formula & case & theory & remark & Δ(E_vac − E_VBM) relative to the bare film (bulk VBM, mean of the two faces) [eV] \\
\hline
freestanding (101)-oriented Hf0.5Zr0.5O2 thin film 8 cation layers thick, cut from the ferroelectric orthorhombic Pca2_1 phase & polar axis c, Hf and Zr in alternate planes, with 1 × (O replaced by 2 F) on each face per 37 Å² cell & one-shot HSE06 on r2SCAN+rVV10 orbitals and geometries & not checked against measurements; it may have no barrier to the lower form; only metastable & 1.77 \\
freestanding (111)-oriented ZrO2 thin film 5 cation layers thick, cut from the ferroelectric orthorhombic Pca2_1 phase & polar axis c, with 2 × (O replaced by NH) on each face per 46 Å² cell & one-shot HSE06 on r2SCAN+rVV10 orbitals and geometries & not checked against measurements; sensitive to the arrangement of H & -1.27 \\